Computed values

optB88-vdW run on Nb5Si3 [Fmmm], Au substituting for Si (site 2 of 3), 1 in 12 (remark: doubtful: it includes the strain energy of another functional's geometry) finished: substitutional energy = 2.0 eV
r2SCAN+SOC run on Zr2RhPt3Si4 [P-4m2], W substituting for Zr, 1 in 8 (remark: doubtful: it includes the strain energy of another functional's geometry) finished: substitutional energy = 4.3 eV
PET-OMat-S (machine-learned potential) run on GaIn₇P₆Sb₂ [No. 8], Al substitutional on In (Al(In)) (site 4 of 5), 1/14 substitution finished: substitutional energy = -0.5 eV
DFT-PBEsol run on PtSSe₃Zr, Sn substitutional on Zr (Sn(Zr)) in a sheet, 1/6 substitution finished: substitutional energy = 3.0 eV
DFT (r2SCAN) run on karrooite (MgO₅Ti₂) [No. 63], Ta substitutional on Mg (Ta(Mg)), 1/6 substitution finished: substitutional energy = 1.7 eV
DFT (r2SCAN) run on indium sulfide In₂S₃ [No. 167], Co substitutional on In (Co(In)), 1/12 substitution finished: substitutional energy = 1.7 eV
PET-OMat-S (machine-learned potential) run on Pb2AsI [R3m], Sn substituting for As, 1 in 7 finished: substitutional energy = 0.8 eV
SevenNet-l3i5 (machine-learned potential) run on ZnSnSb2 [I-42d], Ag substituting for Sn, 1 in 8 finished: substitutional energy = 0.5 eV
MACE-MPA-0+D3(BJ) (machine-learned potential) run on Ga₂GeO₅ [No. 58], P substitutional on O (P(O)) (site 2 of 4), 1/20 substitution finished: substitutional energy = 5.2 eV
GAM run on Cd4Hg3S5Se2 [Cm], Sb substituting for Se (next to 3 Cd and 1 Hg), 1 in 6 finished: substitutional energy = 1.9 eV
DFT (r2SCAN) run on Al₂InN₂P [No. 8], O substitutional on N (O(N)) (site 3 of 4), 1/12 substitution finished: substitutional energy = -1.3 eV
r2SCAN+rVV10 run on BiRhF6 [R-3], Co substituting for Rh, 1 in 4 (remark: doubtful: the run may have ended in a false, metastable or unconverged electronic or spin state) finished: substitutional energy = -1.3 eV